crystal	symmetry	case	functional	remark	result
gaseous Ir(OH)	-	name: hydroxoiridium	PBE0-D3(BJ)//ωB97X-D3(BJ)	not checked against measurements; a ground state's spin is unsure; not a one-electron transition, so may not be a spectrum's first strong band	vertical detachment energy (VDE) of the anion 1.40 eV
wurtzite AlN	P63mc	W on Al's site, charge +3, no free-carrier scattering, averaged over directions	r2SCAN + T-matrix and Boltzmann transport	this method missed its lab check on dopants that give free carriers; the defect's scattering is probably a little low	critical defect concentration for a 10% drop in κ_L at room temperature 1.4e+18 cm⁻³; critical defect concentration for a 50% drop in κ_L at room temperature 2.4e+19 cm⁻³